Task: estimate the r2SCAN+rVV10 result for MoO2Br2 adsorbed on bare (110) face of molybdenum (1.12 nm² supercell) (remark: the adsorbed molecule has a nearly broken bond).
Answer: minimum distance between molybdenum atoms of the molecule and surface molybdenum atoms 2.29 Å, shortest O–Mo distance between the molecule and the surface (O in the molecule, Mo in the surface) 2.05 Å, shortest Br–Mo distance between the molecule and the surface (Br in the molecule, Mo in the surface) 2.72 Å, maximum Mo-O bond elongation upon adsorption 23 % and Q_Bader(adsorbate) -2.35 e